Computed values

compound & system & theory & remark & initial-state O 1s binding-energy shift (relative to its element's mean in the defect-free film) [eV] & initial-state O 1s binding-energy shift (relative to the same atom without the defect) [eV] \\
\hline
amorphous InGaZnO$_4$ cooled from the melt at 270 K/ps & O atom (bonded to 2 In, 1 Ga and 1 Zn; 3.92 Å from the defect) at interstitial H (charge -1; as a hydroxyl; nearest metals Ga at 2.2 Å, Ga at 2.3 Å, Ga at 2.6 Å, Zn at 2.7 Å and Ga at 2.8 Å) & r2SCAN meta-GGA & not checked against measurements; a learned potential made the glass; metals trap two of the electrons, and in HSE06 such forms are almost never as stable as charge +1; includes a lasting rearrangement of the glass; without the cell's charged background, about 0.2 eV higher per unit of positive charge; with the core hole its sign may differ & 0.06 & 0.11 \\